PET-OMat-S (machine-learned potential) gives SrPbSO6 [P312] an average volume per atom of 13.9 Å³ per atom.
SOGGA predicts that ZnIrLa [P-6m2, hexagonal] (+1.6% strain applied along the [1-100] axis) has an average volume per atom of 21.0 Å³ per atom.
HSE06 predicts that Hg3Te2F2 [I213] has a calculated band gap Eg of 2.04 eV.
r2SCAN gives NiCo3Nb2Si4 [C222, orthorhombic] a magnetic moment per atom of 0.07 μB per atom.
revTPSS predicts that Pb4Ge3Sn [Cm, monoclinic] has a density of electronic states g(E) within roughly 0.2 eV on either side of the Fermi level of 0.498 states/eV per atom.
r²SCAN+D3(BJ)-ATM gives Sn2Hf [I4/mcm, tetragonal] a density of electronic states g(E) within roughly 0.4 eV on either side of the Fermi level of 0.472 states/eV per atom.
RPA@r²SCAN gives RbNaPH [P3m1] a formation enthalpy of -0.43 eV per atom.
LDA gives SnTe2 [P-3m1, trigonal] (remark: without LO-TO splitting) a highest-frequency Γ mode without LO–TO splitting of 148 cm⁻¹.